Calculated properties

[DFT-r2SCAN] Os2AlInO8 (No. 2): reflectivity R(λ = 589 nm) = 18.48 %, refractive index at 589 nm = 2.223, k (589 nm) = 0.721, refractive index at 193 nm = 2.250, k (193 nm) = 0.880
[DFT-r2SCAN] CoPdNi2 (No. 119): density of states within about 0.2 eV of the Fermi energy = 1.075 states/eV per atom, average Fermi velocity = 2.916 10⁵ m/s, spin polarization around the Fermi energy = -75.94 %, maximum atom-resolved spin moment = 2.008 μB
[DFT (LDA)] CaAl2O4 (No. 11), Ca-site Na (Na_{Ca}), 1/4 substitution (remark: doubtful: it includes the strain energy of another functional's geometry): substitution energy E_sub = 4.93 eV
[BEEF-vdW] MnFe2Ni2(0001) surface (No. 166), slab thickness = 4.0 Å: magnetic moment = 2.32 μ_B/atom
[HISS] CdI2 (No. 166), 2D sheet, 4-layer stack: effective mass of electrons = 0.44 m0
[r2SCAN+SOC] La3Pt3Ge(010) surface (No. 2), slab thickness = 10.9 Å (remark: doubtful: it includes the strain energy of another functional's geometry): specific surface energy = 0.79 J/m^2
[DFT (LDA)] In3Ga2AlSb6 (No. 115): theoretical HOMO-LUMO energy gap ΔEHL = 0.000 eV
[HISS+SOC] HgZnS2, film, in (100) orientation,, thickness t ≈ 10 Å (ordered-cell indices): theoretical energy gap = 2.70 eV
[DFT-PBEsol] NbS (No. 164), S-site O (O_{S}), 1/18 substitution: substitution energy E_sub = -0.42 eV
[r2SCAN+rVV10] L10 VRh(101) surface, slab thickness = 8.7 Å (remark: doubtful: it includes the strain energy of another functional's geometry): specific surface energy = 2.81 J/m^2
[DFT-PBEsol] Sc2RuIn (No. 123): density of states within about 0.2 eV of the Fermi energy = 0.363 states/eV per atom
[N12] Zr4AlN3 (No. 194): density of states within about 0.4 eV of the Fermi energy = 0.279 states/eV per atom